Formula, Space group, System, Method, Result
NaBe4SbO7, P63mc, recoil-free γ-ray resonance absorption by antimony-121, r²SCAN, Sb isomer shift relative to InSb 8.88 mm/s; Sb quadrupole coupling constant 0.12 mm/s; V_zz(Sb) -0.29 ×10²¹ V/m²; EFG asymmetry (Sb) 0.00
gold zinc antimonide (Au5ZnSb), P4/mmm, recoil-free γ-ray resonance absorption by antimony-121, r²SCAN, Sb isomer shift relative to InSb -2.55 mm/s; Sb quadrupole coupling constant -3.20 mm/s; V_zz(Sb) 7.29 ×10²¹ V/m²; EFG asymmetry (Sb) 0.00
SrPd2GeSb, P4/nmm, recoil-free γ-ray resonance absorption by antimony-121, r²SCAN, Sb isomer shift relative to InSb 1.23 mm/s; Sb quadrupole coupling constant -2.93 mm/s; V_zz(Sb) 6.68 ×10²¹ V/m²; EFG asymmetry (Sb) 0.00
barium palladium silver antimonide (BaPdAgSb2), I-4m2, recoil-free γ-ray resonance absorption by antimony-121, r²SCAN+rVV10, Sb isomer shift relative to InSb 0.46 mm/s; Sb quadrupole coupling constant -10.54 mm/s; V_zz(Sb) 24.0 ×10²¹ V/m²; EFG asymmetry (Sb) 0.02
GaAm2SbO7, Imma, recoil-free γ-ray resonance absorption by antimony-121, r²SCAN, Sb isomer shift relative to InSb 7.67 mm/s; Sb quadrupole coupling constant -5.55 mm/s; V_zz(Sb) 12.7 ×10²¹ V/m²; EFG asymmetry (Sb) 0.29
RaMnSbF, P4/nmm, recoil-free γ-ray resonance absorption by antimony-121, r²SCAN+rVV10, Sb isomer shift relative to InSb 1.41 mm/s; Sb quadrupole coupling constant 1.41 mm/s; V_zz(Sb) -3.22 ×10²¹ V/m²; EFG asymmetry (Sb) 0.00
La10Si3Sb3, P-62m, recoil-free γ-ray resonance absorption by antimony-121, r²SCAN, Sb isomer shift relative to InSb 1.27 mm/s; Sb quadrupole coupling constant -2.93 mm/s; V_zz(Sb) 6.69 ×10²¹ V/m²; EFG asymmetry (Sb) 0.30
Cs2KSbBr6, P21/c, recoil-free γ-ray resonance absorption by antimony-121, r²SCAN+rVV10, Sb isomer shift relative to InSb -9.91 mm/s; Sb quadrupole coupling constant 0.35 mm/s; V_zz(Sb) -0.80 ×10²¹ V/m²; EFG asymmetry (Sb) 0.50
ZnRuSbO6, P42nm, 121Sb Mössbauer spectrum, r²SCAN, Sb isomer shift relative to InSb 7.73 mm/s; Sb quadrupole coupling constant 1.52 mm/s; V_zz(Sb) -3.46 ×10²¹ V/m²; EFG asymmetry (Sb) 0.08
CuPtSbS3, P212121, recoil-free γ-ray resonance absorption by antimony-121, r²SCAN, Sb isomer shift relative to InSb -5.39 mm/s; Sb quadrupole coupling constant 9.36 mm/s; V_zz(Sb) -21.3 ×10²¹ V/m²; EFG asymmetry (Sb) 0.51
Ba4GeSb, Pnma, recoil-free γ-ray resonance absorption by antimony-121, r²SCAN, Sb isomer shift relative to InSb 1.11 mm/s; Sb quadrupole coupling constant 1.65 mm/s; V_zz(Sb) -3.76 ×10²¹ V/m²; EFG asymmetry (Sb) 0.83
zirconium antimonide (Zr5Sb3), P63/mcm, recoil-free γ-ray resonance absorption by antimony-121, r²SCAN, Sb isomer shift relative to InSb 2.15 mm/s; Sb quadrupole coupling constant -3.54 mm/s; V_zz(Sb) 8.08 ×10²¹ V/m²; EFG asymmetry (Sb) 0.87
calcium copper antimonide (CaCuSb), P63/mmc, recoil-free γ-ray resonance absorption by antimony-121, r²SCAN, Sb isomer shift relative to InSb 2.14 mm/s; Sb quadrupole coupling constant 2.17 mm/s; V_zz(Sb) -4.96 ×10²¹ V/m²; EFG asymmetry (Sb) 0.00
lanthanum cobalt tin antimonide (La4CoSnSb), Cmcm, recoil-free γ-ray resonance absorption by antimony-121, r²SCAN, Sb isomer shift relative to InSb 1.30 mm/s; Sb quadrupole coupling constant 1.51 mm/s; V_zz(Sb) -3.43 ×10²¹ V/m²; EFG asymmetry (Sb) 0.25
Mg3SbN, Pm-3m, 121Sb Mössbauer spectrum, r²SCAN, Sb isomer shift relative to InSb 1.64 mm/s; Sb quadrupole coupling constant 0.00 mm/s
MnSbTe3, Pnma, recoil-free γ-ray resonance absorption by antimony-121, r²SCAN+rVV10, Sb isomer shift relative to InSb -5.06 mm/s; Sb quadrupole coupling constant 4.98 mm/s; V_zz(Sb) -11.4 ×10²¹ V/m²; EFG asymmetry (Sb) 0.40
Zr2SbSe2, R-3m, recoil-free γ-ray resonance absorption by antimony-121, r²SCAN+rVV10, Sb isomer shift relative to InSb 1.56 mm/s; Sb quadrupole coupling constant 2.72 mm/s; V_zz(Sb) -6.20 ×10²¹ V/m²; EFG asymmetry (Sb) 0.00
barium bismuth antimonide (Ba2Bi3Sb2), C2/m, recoil-free γ-ray resonance absorption by antimony-121, r²SCAN+rVV10, Sb isomer shift relative to InSb -1.66 mm/s; Sb quadrupole coupling constant 10.36 mm/s; V_zz(Sb) -23.6 ×10²¹ V/m²; EFG asymmetry (Sb) 0.88
CaPt5Sb, R-3, 121Sb Mössbauer spectrum, r²SCAN, Sb isomer shift relative to InSb 0.61 mm/s; Sb quadrupole coupling constant 9.15 mm/s; V_zz(Sb) -20.9 ×10²¹ V/m²; EFG asymmetry (Sb) 0.00
Sr2Pt6BSb, R-3m, recoil-free γ-ray resonance absorption by antimony-121, r²SCAN, Sb isomer shift relative to InSb 3.03 mm/s; Sb quadrupole coupling constant 4.37 mm/s; V_zz(Sb) -9.98 ×10²¹ V/m²; EFG asymmetry (Sb) 0.00
C8H16Cl3N4S2Sb, P-1, recoil-free γ-ray resonance absorption by antimony-121, r²SCAN+rVV10, Sb isomer shift relative to InSb -7.03 mm/s; Sb quadrupole coupling constant 8.66 mm/s; V_zz(Sb) -19.8 ×10²¹ V/m²; EFG asymmetry (Sb) 0.58
B2 erbium monoantimonide, -, recoil-free γ-ray resonance absorption by antimony-121, r²SCAN+rVV10, Sb isomer shift relative to InSb 0.41 mm/s; Sb quadrupole coupling constant 0.00 mm/s
Sc4AlC2Sb, P-6m2, recoil-free γ-ray resonance absorption by antimony-121, r²SCAN, Sb isomer shift relative to InSb -0.83 mm/s; Sb quadrupole coupling constant 15.70 mm/s; V_zz(Sb) -35.8 ×10²¹ V/m²; EFG asymmetry (Sb) 0.00
ZrGeSb, P4/nmm, recoil-free γ-ray resonance absorption by antimony-121, r²SCAN, Sb isomer shift relative to InSb 0.34 mm/s; Sb quadrupole coupling constant -3.01 mm/s; V_zz(Sb) 6.86 ×10²¹ V/m²; EFG asymmetry (Sb) 0.00